Simulation summary

| Crystal | Space group | Theory | Total (electronic + ionic) dielectric constant | observed |
|---|---|---|---|---|
| PbTe2 | Pa-3, no. 205 | r2SCAN and r2SCAN+rVV10 | 26 | - |
| alpha-Mg3Sb2 | - | r2SCAN and r2SCAN+rVV10 | 25 | - |
| Ba2OBr2 | Ibam | r2SCAN and r2SCAN+rVV10 | 9 | - |
| AgCoF5 | C2/c, no. 15 | r2SCAN+U and HSE06 | 7 | - |
| MoO3 | R3c, no. 161 | DFT (r2SCAN) | 20 | MoO3 (Pnma): static permittivity 17 (at 1 kHz) |
| YMnFeO5 | Pbam | r2SCAN+U and HSE06 | 15 | - |
| La2I5 | P21/m | r2SCAN+rVV10 and PBEsol | 12 | - |
| BaGeB2S6 | P1, no. 1 | DFT (r2SCAN) | 10 | - |
| Ba3ThSe7 | Imm2 | r2SCAN and r2SCAN+rVV10 | 12 | - |
| Sc2O2S | P63/mmc, no. 194 | DFT (r2SCAN) | 17 | - |
| AgC6F5 | Cmcm, no. 63 | r2SCAN and r2SCAN+rVV10 | 4 | - |
| BaTe3 | P-421m | r2SCAN and r2SCAN+rVV10 | 21 | - |